Simulation summary

Crystal	System	Theory	Remark	Result
aqueous Si(OSiH3)F2-OSiH3 + H3PO4 + H3O⁺ reaction (Si–O cleavage, SiO2 cluster model)	extra explicit H2O: 3, etchant: 1 mol/L, preassociated, mechanism: associative	LC-ωPBE-D3(BJ)/SMD//B3LYP-D4	this method missed its lab check; in ωB97M-V/SMD it lies below a neighboring minimum, so is no barrier from that side	free energy of the Si–O bond-forming transition state TS1 relative to the isolated reactants at 25 °C 53.6 kJ/mol; G_rel of the 2nd TS (H transfer, 25 °C, reference: reactants at infinite separation) 38.0 kJ/mol
SiH2(SiH3)-SiH3 + H2O (F⁻-assisted aqueous Si–Si cleavage, Si cluster model)	explicit solvation by 3 extra waters, 1 molar etchant, direct channel, not via an adduct	ωB97M-V/SMD//B3LYP-D4	this method missed its lab check; no saddle was found, so a constrained structure stands in for it	first-step activation free energy measured from the separated reactants (Si–O formation with Si–Si scission and H transfer, 25 °C) 109.6 kJ/mol
aqueous oxidation of the Si-C bond of Si(OSiH3)3-CH3 (a cluster model of a low-k organosilicate) by peracetic acid	stepwise oxidative pathway, 1 M etchant, 3 added explicit waters	ωB97M-V/C-PCM//B3LYP-D4	this method missed its lab check; in ωB97M-V/SMD it lies below a neighboring minimum, so is no barrier from that side	ΔG(separated reactants → TS1) for Si-O formation with 3 H transfers at 25 °C 101.8 kJ/mol
oxidative reaction of CH3C(O)OOH with the Si–Si linkage of the silicon model cluster SiH(OH)2–SiH3 in aqueous medium	stepwise oxidative pathway, 1 M etchant, 3 added explicit waters	ωB97M-V/C-PCM//B3LYP-D4	this method missed its lab check; in ωB97M-V/SMD it lies below a neighboring minimum, so is no barrier from that side	free energy of TS1 (Si–O formation with H transfer) relative to the isolated reactants at 25 °C 67.4 kJ/mol
the aqueous cleavage of the Si-O bond of SiF-O at a corner of the cage Si4O6, whose other corners bear H (a cluster model of SiO2) by F⁻	3 further explicit waters, etchant at 1 mol/L, associative path	ωB97M-V/C-PCM//B3LYP-D4	this method missed its lab check; in ωB97M-V/SMD it lies below a neighboring minimum, so is no barrier from that side	free energy of the Si–F bond-forming transition state TS1 relative to the isolated reactants at 25 °C 40.1 kJ/mol
the aqueous cleavage of the Si-Sn bond of SiF3-SnH3 (a cluster model of SiGeSn) by HF2⁻	3 further explicit waters, etchant at 1 mol/L, associative path	ωB97M-V/SMD//B3LYP-D4	this method missed its lab check; no saddle was found, so a constrained structure stands in for it	free energy of the Si–F bond-forming transition state TS1 relative to the isolated reactants at 25 °C 24.8 kJ/mol
reaction of water with SiH2(SiH3)-Br (a cluster model for silicon previously etched with a halogen) that breaks the Si-Br bond in aqueous solution	associative route in pure H₂O, 3 explicit waters in addition to the reactants	r2SCAN-D4/SMD//B3LYP-D4	this method missed its lab check; no saddle was found, so a constrained structure stands in for it	free energy of the Si–O bond-forming transition state TS1 relative to the isolated reactants at 25 °C 24.1 kJ/mol
oxidative attack of H2O2 in water on the Si–Si bond of SiF2-Si at a (100)-type edge of the hydrogen-terminated Si10 cage model of silicon	stepwise oxidative pathway, 1 M etchant, 3 added explicit waters	r2SCAN-D4/SMD//B3LYP-D4	this method missed its lab check; in ωB97M-V/SMD it lies below a neighboring minimum, so is no barrier from that side	free energy of TS1 (Si–O formation with H transfer) relative to the isolated reactants at 25 °C 27.6 kJ/mol
SiGe cluster model Ge(SiH3)2(OH)-H undergoing Ge-H oxidation by aqueous HO2⁻	stepwise oxidative pathway, 1 M etchant, 3 added explicit waters	LC-ωPBE-D3(BJ)/SMD//B3LYP-D4	this method missed its lab check; no saddle was found, so a constrained structure stands in for it	free energy of the Ge–O bond-forming transition state TS1 relative to the isolated reactants at 25 °C 29.2 kJ/mol
oxidative reaction of CH3C(O)OOH with the Si–Si linkage of the silicon model cluster SiH2(OH)–SiH2F in aqueous medium	stepwise oxidative pathway, 1 M etchant, 3 added explicit waters	r2SCAN-D4/SMD//B3LYP-D4	this method missed its lab check; in ωB97M-V/SMD it lies below a neighboring minimum, so is no barrier from that side	free energy of TS1 (Si–O formation with H transfer) relative to the isolated reactants at 25 °C 15.0 kJ/mol
aqueous etch step in which water breaks the Si-H bond of SiGe (modeled as the cluster Si(GeH3)2(SiH3)-H)	associative route in pure H₂O, 3 explicit waters in addition to the reactants	ωB97M-V/SMD//B3LYP-D4	this method missed its lab check; in ωB97M-V/SMD it lies below a neighboring minimum, so is no barrier from that side	ΔG(separated reactants → TS1) for Si-O formation with 2 H transfers at 25 °C 114.8 kJ/mol
aqueous-phase oxidation of GeH(SiH3)F-SiH3 (a model cluster for SiGe) with H2O2 at the Ge-Si bond	stepwise oxidative pathway, 1 M etchant, 3 added explicit waters	LC-ωPBE-D3(BJ)/SMD//B3LYP-D4	this method missed its lab check; in ωB97M-V/SMD it lies below a neighboring minimum, so is no barrier from that side	ΔG(separated reactants → TS1) for Si-O formation with 2 H transfers at 25 °C 82.2 kJ/mol